Calculated properties

Compound & Space group & System & Functional & Remark & Result \\
\hline
monoclinic C2H8MgN2O4S2 & P2_1/c & external pressure of 4 GPa & rVV10 & - & harmonic mean of the directional hole effective masses 2.942 m_0 \\
orthorhombic Bi2S2Te & Immm & - & rSCAN & - & harmonic mean of the directional hole effective masses 0.245 m_0 \\
triclinic C7H6ClNO2 & P-1 & external pressure of 3 GPa & rVV10 & - & harmonic mean of the directional hole effective masses 2.875 m_0 \\
rhombohedral ordered MgS0.25Se0.5Te0.25 & R3m & - & DFT-PBEsol & - & harmonic mean of the directional hole effective masses 0.465 m_0 \\
tetragonal Mg4MnSTe4 & I-4 & - & mBEEF & doubtful & harmonic mean of the directional hole effective masses 0.668 m_0 \\
orthorhombic C2N2Te & Cmce & - & r2SCAN+D3(BJ) & - & harmonic mean of the directional hole effective masses 1.188 m_0 \\
LiAlSe2 & I-42d & -1.6% uniaxial strain along [100] & DFT (r2SCAN) & - & harmonic mean of the directional hole effective masses 0.614 m_0; strain energy per atom 0.514 meV atom⁻¹; σ (uniaxial, tension positive) -0.492 GPa \\
monoclinic Al3Ga3S6TeSe2 & Cm & +3% biaxial strain in (001), no Poisson relaxation & r2SCAN+rVV10 & - & harmonic mean of the directional hole effective masses 0.841 m_0 \\